ZrMoN [P4/nmm], (100) surface, 11.2 Å film by r2SCAN => surface energy σ 3.09 J/m^2
Rb2ZrCl4Br2 [C2/m], (010) surface, 7.2 Å film by LDA (remark: doubtful: it includes the strain energy of another functional's geometry) => surface energy σ 0.12 J/m^2
Ni2In2Bi [P3m1], (11-20) surface, 4.4 Å film by MACE-MPA-0 (machine-learned potential) => surface energy σ 0.58 J/m^2
scandium nickel silicide (Sc2Ni6Si) [C2/m], (110) surface, 8.6 Å film by SevenNet-l3i5 (machine-learned potential) => surface energy σ 1.76 J/m^2
magnesium cadmium telluride (MgCdTe2) [C2/m], (010) surface, 8.4 Å film by r2SCAN+D4+SOC (remark: doubtful: it includes the strain energy of another functional's geometry) => surface energy σ 0.49 J/m^2
barium antimonide (Ba5Sb4) [Cmce], (001) surface, 18.0 Å film by PBEsol => surface energy σ 0.42 J/m^2
MoGeSi [P4/nmm], (101) surface, 12.4 Å film by optB88-vdW (remark: doubtful: it includes the strain energy of another functional's geometry) => surface energy σ 2.06 J/m^2
Y2InN [Cmcm], (001) surface, 12.0 Å film by HISS (remark: doubtful: it includes the strain energy of another functional's geometry) => surface energy σ 0.98 J/m^2
potassium aluminum niobium oxide (KAl2NbO6) [C2/c], (001) surface, 5.7 Å film by r2SCAN (remark: doubtful: it includes the strain energy of another functional's geometry) => surface energy σ 0.56 J/m^2
hafnium titanium nitride (Hf4TiN5) [I4/m], (100) surface, 7.0 Å film by MS1 (remark: doubtful: it includes the strain energy of another functional's geometry) => surface energy σ 2.00 J/m^2
(010) Mo2Si3C5 surface [Imm2], 15.3 Å film by r2SCAN => surface energy σ 1.58 J/m^2
CoNiCu4 [Cm], (010) surface, 6.1 Å film by EAM (force field) => surface energy σ 1.84 J/m^2
(100) intermetallic Pd5Ag4 surface [I4/mmm], 8.4 Å film by PBEsol => surface energy σ 1.73 J/m^2
(11-20) Ta4AuSiC2 surface [P-6m2], 4.8 Å film by MACE-MPA-0 (machine-learned potential) => surface energy σ 2.33 J/m^2
SrBeAsH [P3m1], (11-20) surface, 9.9 Å film by LDA (remark: doubtful: it includes the strain energy of another functional's geometry) => surface energy σ 1.02 J/m^2
YO2 [C2/m], (010) surface, 7.4 Å film by SevenNet-0 (machine-learned potential) => surface energy σ 1.11 J/m^2
(11-20) intermetallic TiIrPt surface [P6_3/mmc], 8.7 Å film by HSE06 (remark: doubtful: it includes the strain energy of another functional's geometry) => surface energy σ 2.08 J/m^2
(10-10) intermetallic LaIrAl surface [P-62m], 18.3 Å film by PBEsol => surface energy σ 1.26 J/m^2
magnesium cadmium zinc sulfide (MgCd2Zn3S6) [P31m], (10-10) surface, 11.7 Å film by HSE06 => surface energy σ 0.35 J/m^2
yttrium germanide (YGe) [Pnma], (100) surface, 11.8 Å film by r2SCAN+rVV10 (remark: doubtful: it includes the strain energy of another functional's geometry) => surface energy σ 1.80 J/m^2
(010) In3P2As surface [Cc], 12.6 Å film by PBEsol => surface energy σ 0.62 J/m^2
(100) intermetallic MgAuCu2 surface [I4/mmm], 5.8 Å film by r2SCAN => surface energy σ 1.29 J/m^2
Li2TiN2 [P-3m1], (11-20) surface, 6.1 Å film by HSE12s (remark: doubtful: it includes the strain energy of another functional's geometry) => surface energy σ 1.57 J/m^2
Pd2P [Fm-3m], (311) surface, 8.5 Å film by rev-vdW-DF2 (remark: doubtful: it includes the strain energy of another functional's geometry) => surface energy σ 1.30 J/m^2
scandium iridium arsenide (Sc6IrAs2) [P-62m], (10-10) surface, 19.0 Å film by HSE12s (remark: doubtful: it includes the strain energy of another functional's geometry) => surface energy σ 0.83 J/m^2
rubidium chromium selenide (RbCrSe2) [P-3m1], (11-20) surface, 5.7 Å film by PBEsol => surface energy σ 0.52 J/m^2
strontium lutetium bismuth oxide (Sr2LuBiO6) [P2_1/c], (010) surface, 5.9 Å film by r2SCAN+D4 => surface energy σ 1.34 J/m^2
Ag2Au2AsF [Fdd2], (010) surface, 7.1 Å film by GAM (remark: doubtful: it includes the strain energy of another functional's geometry) => surface energy σ -0.18 J/m^2
(110) LaTaN2O surface [Pmc2_1], 9.9 Å film by MACE-MPA-0 (machine-learned potential) => surface energy σ 1.52 J/m^2
ScAg2InO4 [P-3m1], (10-10) surface, 14.0 Å film by BLYP (remark: doubtful: it includes the strain energy of another functional's geometry) => surface energy σ 0.54 J/m^2
(100) trirutile nickel tantalate surface, 4.7 Å film by SevenNet-0 (machine-learned potential) => surface energy σ 0.95 J/m^2
(10-10) intermetallic MoCo5 surface [P-62m], 15.1 Å film by PBEsol => surface energy σ 3.27 J/m^2